Formula, Space group, System, Method, Remark, Result
NbPS, "Immm, No. 71", -, LDA, -, density of states N(E) averaged over approximately EF ± 0.2 eV 0.618 states/eV per atom
CsCl-type nickel monoaluminide, -, -, GGA-PBE, -, density of states N(E) averaged over approximately EF ± 0.2 eV 0.426 states/eV per atom; average vF 6.890 10⁵ m/s
(010)-oriented PdPtSi2 surface, "P21/m, No. 11", 3.6 Å thin film, GGA-PBE, -, density of states N(E) averaged over approximately EF ± 0.2 eV 0.614 states/eV per atom
Pt2GeSi, Pmc21, "(010) surface, 18.3 Å film", LDA, -, density of states N(E) averaged over approximately EF ± 0.2 eV 0.407 states/eV per atom
fcc elemental silver, -, -, LDA, -, density of states N(E) averaged over approximately EF ± 0.2 eV 0.276 states/eV per atom; average vF 13.87 10⁵ m/s
(100)-oriented ordered TiSe0.5S0.5 surface, "Imm2, No. 44", 9.9 Å thin film, rev-vdW-DF2, -, density of states N(E) averaged over approximately EF ± 0.2 eV 0.749 states/eV per atom
(100)-oriented alpha-ThSi2-type lanthanum disilicide surface, "I41/amd, No. 141", 10.7 Å thin film, GGA-PBE, -, density of states N(E) averaged over approximately EF ± 0.2 eV 0.474 states/eV per atom
(001)-oriented Ta2ZrC3 surface, "Immm, No. 71", 4.8 Å thin film, AM05, -, density of states N(E) averaged over approximately EF ± 0.2 eV 0.601 states/eV per atom
(111)-oriented L12 Cu3Pd surface, "Pm-3m, No. 221", 8.6 Å thin film, PW91, -, density of states N(E) averaged over approximately EF ± 0.2 eV 0.321 states/eV per atom
(100)-oriented LaLiSb2 surface, "P4/nmm, No. 129", 8.7 Å thin film, GGA-PBEsol, doubtful, density of states N(E) averaged over approximately EF ± 0.2 eV 0.387 states/eV per atom
Ta2C, -, "(10-10) film, about 8 Å thick, with Nb for the outermost Ta", GGA-PBE, -, density of states N(E) averaged over approximately EF ± 0.2 eV 0.756 states/eV per atom
W4Cr, R-3m, "(0001) surface, 9.0 Å film", r²SCAN+rVV10, -, density of states N(E) averaged over approximately EF ± 0.2 eV 0.896 states/eV per atom
tungsten digermanide (WGe2), "I4/mmm, No. 139", -, GGA-PBE, -, density of states N(E) averaged over approximately EF ± 0.2 eV 0.299 states/eV per atom; average vF 4.576 10⁵ m/s
C11b Cr2Al, I4/mmm, "(100) surface, 7.3 Å film", GGA-PBEsol, doubtful, density of states N(E) averaged over approximately EF ± 0.2 eV 1.243 states/eV per atom
(11-20)-oriented CdLiO2 surface, "R-3m, No. 166", 9.6 Å thin film, GGA-PBEsol, doubtful, density of states N(E) averaged over approximately EF ± 0.2 eV 0.879 states/eV per atom
NbHf3N4, "C2/m, No. 12", -, r²SCAN, -, density of states N(E) averaged over approximately EF ± 0.2 eV 0.314 states/eV per atom
(100)-oriented PtFeLaSi2 surface, "I-4m2, No. 119", 8.2 Å thin film, GGA-PBE, doubtful, density of states N(E) averaged over approximately EF ± 0.2 eV 0.805 states/eV per atom
1T-titanium diselenide, -, -, r²SCAN+rVV10, -, density of states N(E) averaged over approximately EF ± 0.2 eV 0.249 states/eV per atom; average vF 4.011 10⁵ m/s
RuTiGe, -, "(001) surface slab, ~12 Å thick, indexed on the ordered crystal's axes, outermost Ti replaced by Si", LDA, -, density of states N(E) averaged over approximately EF ± 0.2 eV 0.473 states/eV per atom
Ni2InBi, Pmn21, "(100) surface, 6.0 Å film", GGA-PBEsol, -, density of states N(E) averaged over approximately EF ± 0.2 eV 0.702 states/eV per atom
AuPd, -, "(001) surface slab, t_film ≈ 12 Å, surface ∥ parent {111}_cubic, outermost Pd → Pt", LDA, -, density of states N(E) averaged over approximately EF ± 0.2 eV 0.885 states/eV per atom
(010)-oriented IrTiO4 surface, "P21/c, No. 14", 6.9 Å thin film, PW91, -, density of states N(E) averaged over approximately EF ± 0.2 eV 0.535 states/eV per atom
(0001)-oriented SnCu3 surface, "P63/mmc, No. 194", 4.3 Å thin film, r²SCAN+D3(BJ), -, density of states N(E) averaged over approximately EF ± 0.2 eV 0.483 states/eV per atom
(110)-oriented BiPd2SrP surface, "I4mm, No. 107", 4.4 Å thin film, GGA-PBEsol, -, density of states N(E) averaged over approximately EF ± 0.2 eV 0.526 states/eV per atom